{"compound": "HfO₂ in the tetragonal P42/nmc phase with 6.25% aluminum and 3.12% molybdenum substitution on the cation sublattice", "system": "fully relaxed, single Hf₂₉Al₂MoO₆₄ SQS", "method": "GGA-PBEsol", "remark": "the same calculation in r2SCAN+rVV10 missed its lab check; the tetragonal cell is distorted, and is tetragonal only on average", "energy difference from the polar Pca2_1 phase, E − E(Pca2_1) [meV per formula unit]": 17.2}
{"compound": "non-polar Pbcn phase of Hf₀.₇₅Zr₀.₂₅O₂ with 6.25% of the cations replaced by La and 1.56% of the O sites vacant for charge compensation", "system": "fully relaxed, single Hf₂₃Zr₇La₂O₆₃ SQS", "method": "HSE06 on r²SCAN+rVV10 geometries", "remark": "not checked against measurements", "energy difference from the polar Pca2_1 phase, E − E(Pca2_1) [meV per formula unit]": 30.3}
{"compound": "monoclinic (P21/c) HfO2 with Y on 6.25% of the cation sites and P on 6.25% of the cation sites", "system": "stress-free, one quasi-random Hf28Y2P2O64 cell", "method": "DFT-LDA", "remark": "not checked against measurements", "energy difference from the polar Pca2_1 phase, E − E(Pca2_1) [meV per formula unit]": -51.4}
{"compound": "HfO₂ in the tetragonal P42/nmc phase with 6.25% scandium and 3.12% tungsten substitution on the cation sublattice", "system": "fully relaxed, single Hf₂₉Sc₂WO₆₄ SQS", "method": "DFT-LDA", "remark": "the same calculation in r2SCAN+rVV10 missed its lab check", "energy difference from the polar Pca2_1 phase, E − E(Pca2_1) [meV per formula unit]": 59.5}